Computed values

compound	symmetry	system	method	remark	result
clean ruthenium (0001) surface	-	pentakis(dimethylamido)tantalum adsorbed on a full inhibitor layer of acetic acid (bound by AcOH → C2H3O2* + ½ H2; 7.6 per nm²), less one molecule per cell,, cell footprint 1.57 nm²	optB88-vdW//r2SCAN+rVV10	not checked against measurements	molecular adsorption energy (negative if bound) -0.81 eV
displacement of 2 H2O from aqueous [In(H2O)6]³⁺ by one C5H10NO2S⁻ anion to form [In(C5H10NO2S)(H2O)4]²⁺	-	ligand, in any protonation state: L-methioninate	r2SCAN-D4/SMD//B3LYP-D4 with no outer waters	the same calculation in ωB97M-V/SMD missed its lab check; the method's mean absolute error on like measurements is 8.8 log units	base-10 logarithm of the binding constant K at 25 °C 19.1
t-HfO2:Dy (P42/nmc) with 6.25% Dy on the cation sublattice and 1.56% charge-compensating V_O on the O sublattice	-	zero external stress, random alloy modelled by one Hf30Dy2O63 SQS	DFT (PBEsol)	the same calculation in r2SCAN+rVV10 missed its lab check; linear only in small fields	orientationally averaged static dielectric constant, clamped cell 60.8; smallest eigenvalue of the static εr tensor at zero strain change 21.5; ε2^S (static, ε1^S ≤ ε2^S ≤ ε3^S, principal values) 76.9; maximum principal value of the clamped static dielectric tensor (constant strain) 83.9
CH3C(C)OH adsorbed on Ir(211)	-	-	rev-vdW-DF2	-	shortest adsorbate-to-substrate C–Ir bond distance 2.00 Å; length of the longest C-C bond within the adsorbed species 1.49 Å; C-H bond length of the adsorbed species 1.10 Å; C-O bond length of the adsorbed species 1.34 Å; O-H bond length of the adsorbed species 0.99 Å
amorphous indium gallium zinc oxide with an atomic ratio of In:Ga:Zn = 2:2:1	-	In atom (bonded to 5 O at 2.09 to 2.27 Å), non-defective cell, melt-quench realization 6	HSE06 on r2SCAN geometries	such values missed their lab check, which had only other elements; a learned potential made the glass	indium-115 quadrupolar coupling C_Q 180 MHz
freestanding monolayer 2H-MoS2 under 2% biaxial tension with one Mo vacancy	-	-	hybrid DFT (HSE06)	such values missed their lab check	(0/-1) thermodynamic transition level above the valence band edge 0.94 eV; (0/-1) thermodynamic transition level below the conduction band edge 0.81 eV; vacuum-referenced (0/-1) charge transition level -5.34 eV; (-1/-2) thermodynamic transition level above the valence band edge 1.94 eV; (-1/-2) thermodynamic transition level below the conduction band edge -0.18 eV; vacuum-referenced (-1/-2) charge transition level -4.34 eV
reaction Al(CH3)2(Cp)* → Al(CH3)2* + (Cp)* on Al/Ir-terminated IrAl(110)	-	-	rev-vdW-DF2	this method puts whole depositions too far uphill	surface reaction energy ΔE, each adsorbate in its own cell 0.26 eV
gaseous BCl3	-	name: boron trichloride	ωB97M-V//ωB97X-D3(BJ)	-	energy change of the cation on relaxation from the neutral geometry -0.22 eV
orthorhombic NiSi	Pnma, #62	free-standing (010) slab, 1.84 nm thick,, 11-layer slab at 300 K, current in the [001] direction	DFT (r2SCAN)	not checked against measurements	Sharvin conductance per unit width 10.4 G₀/nm; specific ballistic conductance Gb/A 0.440 ×10¹⁵ S/m²; ballistic conductance per unit area relative to bulk 0.876; σ/σ_bulk (same constant τ) 0.606
zinc blende BP	F-43m, #216	Mo_i, using elemental reference phases for the atomic chemical potentials	r2SCAN with HSE06 band edges	a lower state may be missing; not checked against measurements	E_form (EF at midgap) 6.10 eV; most stable charge state with the Fermi level at midgap 0.00 e
amorphous indium gallium zinc oxide with an atomic ratio of In:Ga:Zn = 1:3:2	-	O atom (neighbours Zn at 1.94 Å (which has 4 O), In at 2.07 Å (5 O), Zn at 2.07 Å (5 O), In at 2.12 Å (5 O); 2.98 Å from the defect) at an O vacancy (charge +1; the missing O was bonded to 1 In and 2 Zn; nearest metals In at 2.0 Å, Zn at 2.0 Å, Zn at 2.5 Å, In at 3.4 Å and In at 3.4 Å)	HSE06 on r2SCAN geometries	not checked against measurements; a learned potential made the glass; this form is never the stable one in HSE06	¹⁷O isotropic hyperfine coupling constant -56.6 MHz; smallest-magnitude ¹⁷O A-tensor principal component -46.1 MHz; principal ¹⁷O HFCC (middle in magnitude) -46.2 MHz; ¹⁷O hyperfine coupling Azz (largest-magnitude principal value) -77.5 MHz
cubic BAs	F-43m, #216	P_B, 1 × 10²⁰ cm⁻³ defects in the +1 charge state, 1 unpaired electron each, excluding scattering by free carriers	HSE06 (partly with r2SCAN force constants) + T-matrix and Boltzmann transport	the same calculation in r2SCAN missed its lab check on dopants that give free carriers; leaves out scattering by the defect's spin or reorientation; rough, as its electronic state depends on the k-points	lattice thermal conductivity (LTC) at T = 200 K 141 W m-1 K-1; lattice thermal conductivity (LTC) at T = 400 K 109 W m-1 K-1; lattice thermal conductivity (LTC) at T = 600 K 92.3 W m-1 K-1
polar Pca2₁ phase of ZrO2 with 6.25 cat.% Sc and compensating vacancies on 1.56% of O sites	-	polar-phase (001) in-plane lattice, ε∥ = +2%, this phase in its lowest-energy epitaxial orientation, single quasirandom Zr30Sc2O63 supercell	r2SCAN+rVV10	not checked against measurements	energy relative to the polar orthorhombic Pca2_1 film -13.7 meV per formula unit
θ-Al2O3	-	Ga_Al, ground-state configuration in each charge state	DD-r2SCAN	not checked against measurements	minimum principal component of the elastic dipole tensor for q = 0 (positive = expansive) 2.9 eV; intermediate eigenvalue of the elastic dipole tensor in charge state 0 (positive for lattice expansion) 3.0 eV; largest principal value of the elastic dipole tensor in charge state 0 (positive for lattice expansion) 3.5 eV
hexagonal InN	P63mc, #186	glide on (0001) with slip vector 1/3[1-100], glide set, 3% normal compression of the slip plane, enthalpy-type fault energy at the fixed normal stress this strain produces	HSE06 on r2SCAN geometries	not checked against measurements	unstable stacking-fault energy, relaxed only along the normal 1661 mJ/m²; generalized stacking fault energy (GSFE) at the end of the slip path, relaxed only normal to the fault plane 140 mJ/m²
gas-phase dissociative ionization e⁻ + InH3(SMe2) → InH2(SMe2) + H⁺ + 2 e⁻	-	-	B2GP-PLYP-D3(BJ)//ωB97X-D3(BJ)	not checked against measurements	thermodynamic energy threshold E_thr at 0 K 16.62 eV
elementary step CHC* → C2* + H* on the Si-terminated (210) surface of HfSi (cell with b < c < a)	-	-	optB88-vdW//rev-vdW-DF2	not checked against measurements	surface reaction energy ΔE, each adsorbate in its own cell 0.20 eV
cubic Ni3Al	Pm-3m, #221	C bound to the Al vacancy, C–Ni coordination number 6, E_f(V_Al) included, reference states: diamond and elemental Al	r2SCAN+rVV10 on rescaled r2SCAN geometries	not checked against measurements; run without spin, though r2SCAN would give the crystal moments	heat of solution without zero-point correction 3.40 eV
Cl adatom on freestanding monolayer 1T-SnS2	-	-	hybrid DFT (HSE06)	such sites, shapes and spins missed their lab check	M_tot (spin only, q = +1) 0.0 μ_B; nearest-neighbour Cl–S distance in charge state +1 1.99 Å; h_Cl above the outer atomic plane (q = +1) 1.95 Å; net Bader charge of Cl in the +1 charge state -0.16 e; M_tot (spin only, q = 0) 1 μ_B; nearest-neighbour Cl–S distance in charge state 0 2.42 Å
Pd5Ga3	Pbam	r2SCAN structure, axes c < a < b	r2SCAN + Boltzmann transport with a constant mean free path	this method missed its lab check; a component's sign depends on the scattering that is assumed	initial slope dρ_H/dB of the ordinary Hall resistivity for B ∥ a at 295 K (negative if electron-like) -2.37 ×10⁻¹⁰ m³/C; initial slope dρ_H/dB of the ordinary Hall resistivity for B ∥ b at 295 K (negative if electron-like) -4.59 ×10⁻¹⁰ m³/C; ordinary part of the weak-field Hall coefficient at 295 K for H//c (RH < 0 if electron-like) -3.70 ×10⁻¹⁰ m³/C; direction-averaged initial slope dρ_H/dB of the ordinary Hall resistivity at 295 K (negative if electron-like) -3.55 ×10⁻¹⁰ m³/C
orthorhombic LuSi	Cmcm, #63	C_i	DFT (PBEsol)	not checked against measurements	formation energy relative to the most stable C site in the extreme Lu-rich limit, where a native defect has zero formation energy 1.07 eV; formation energy relative to the most stable C site in the extreme Si-rich limit, where a native defect has zero formation energy 0.00 eV; formation energy relative to the most stable C site, at the midpoint of the chemical potential range 0.00 eV
complex formation step Ge(H2O)4²⁺ + Cl⁻ ⇄ GeCl(H2O)2⁺ + 2 H2O in aqueous medium	-	-	PBE0-D3(BJ)/SMD//B3LYP-D4 with 12 explicit outer waters	the same calculation in ωB97M-V/SMD missed its lab check; the method's mean absolute error on like measurements is 2.2 log units	base-10 logarithm of the binding constant K at 25 °C 4.7
a-In-Zn-O (cation ratio In:Zn = 1:5)	-	O atom (bonded to 2 In and 2 Zn; to 2 In and 3 Zn without the defect; 2.44 Å from the defect) at an O vacancy (charge +2; the missing O was bonded to 3 In; nearest metals In at 2.1 Å, In at 2.3 Å, In at 2.9 Å, Zn at 2.9 Å and Zn at 3.1 Å)	HSE06 on r2SCAN geometries	such values missed their lab check; a learned potential made the glass; includes a lasting rearrangement of the glass	¹⁷O quadrupole coupling C_Q (eQV_zz/h) -1.20 MHz
amorphous SiO2 with 4.1 OH/nm²	-	tricarbonyl(trimethylenemethane)ruthenium adsorbed on a full inhibitor layer of HCOOH (bound by HCOOH + OH* → CHO2* + H2O; 4.1 per nm²), cell footprint 1.45 nm², gas pressure set to 10 Pa	transition-state theory on r2SCAN+rVV10	not checked against measurements; one patch of a glass that a learned potential made; the slab has a lower form; with estimated vibrations	log10 θeq of the intact molecule at 250 °C, neglecting reactions -9.3
wz-Al0.75Sc0.25N with a cation-site Ga concentration of 8.33%	-	(0001) film, biaxial strain ε = -1%, one quasi-random cation arrangement in an Al32Sc12Ga4N48 cell	DFT (r2SCAN)	the same calculation in r2SCAN+rVV10 missed its lab check	thickness-mode electromechanical coupling coefficient kt² 9.7 %
cubic BN	F-43m, #216	coherent (111) twin boundary, twinned by rotation, not reflection, normal strain −3%, stress held constant and its work counted	LDA on r2SCAN geometries	-	−eΔφ across the fault, going toward the cation face (φ = electrostatic potential) 0.040 eV
gas-phase reaction TaH5 + NH3 → TaH4(NH2) + H2	-	-	CCSD(T)//ωB97M-V	not checked against measurements; the reactants first form a complex; the barrier from the reactants' complex may be much higher	enthalpy of activation, ΔH‡, at T = 298 K for a single step, with separated reactants as the zero of enthalpy -36.6 kJ mol⁻¹
oxygen vacancy near the a-Al2O3/a-In3GaZn2O8 interface	-	at a depth of 2.1 Å in amorphous Al2O3 from interface 2, 2-fold coordinated by Al	TASK	one site in one model; not converged with the cell's size; a lower structure may be missing; the same calculation in HSE06 missed its lab check	effective correlation energy U (negative for negative-U behavior), charge state +1 -0.74 eV
gas-phase dissociative ionization e⁻ + Ir(C5Me5)(CO)2 → Ir(C5Me5)(CO)⁺ + CO + 2 e⁻	-	-	PBE0-D3(BJ)//ωB97X-D3(BJ)	not checked against measurements	thermodynamic energy threshold E_thr at 0 K 9.14 eV
O in place of one Co atom 0.7 Å below the Si-terminated CoSi2(111) surface	-	O relaxes off the site	r2SCAN+rVV10 on rescaled rev-vdW-DF2 geometries	the same calculation in rev-vdW-DF2 missed its lab check on pure metals; the thin clean slab is slightly more stable with its upper planes slid	ΔE_subst with H2O(g) → O + H2(g) as the O source and ferromagnetic Co(s) as the Co sink 1.18 eV; energy of the impurity at this site relative to the same kind of site 3.8 Å deep (negative means more stable here) -0.77 eV
fluorinated wurtzite ZnO(0001), with 5.6 bridging F per nm², after replacing 5.5 O per nm² by 2 F each	-	removal of one surface atom as ZnF2(g), 1.08 nm² cell	rev-vdW-DF2//r2SCAN+rVV10	not checked against measurements; an upper bound; the polar slab has an unscreened field	ΔE_rem (minimum over sites found, any ligands supplied by the surface) 3.26 eV
SiI3CH3* → SiI2CH3* + I* on C49 TiSi2(021) (Si-terminated, a < c < b setting)	-	-	RPBE//rev-vdW-DF2	the reactant is unbound in this method, so this means little	intrinsic activation energy of the surface step, from the adsorbed reactant 0.29 eV